Computed values

Within scalar-relativistic Hartree-Fock, a neutral O atom interacting with a neutral Mo atom in vacuum (lowest state found, head-on (180° c.m. scattering), c.m. energies) (remark: not checked against measurements) is found to have a minimum approach distance at an energy of 1 eV of 1.435 Å, a minimum approach distance at an energy of 3 eV of 1.369 Å, a minimum approach distance at an energy of 10 eV of 1.219 Å, a minimum approach distance at an energy of 30 eV of 1.041 Å, a minimum approach distance at an energy of 100 eV of 0.832 Å and a minimum approach distance at an energy of 300 eV of 0.646 Å.

an isolated pair of neutral Li and S atoms (lowest electronic state found, head-on collision, by centre-of-mass energy) was studied in scalar-relativistic MP2 (remark: not checked against measurements), where its minimum approach distance at an energy of 3000 eV equals 0.1157 Å.